Calculated properties

We ran LDA on the (010) facet of marcasite FeTe₂ in Pnnm, #58 (9.4 Å film) (remark: doubtful) and found that its work function is 4.98 eV.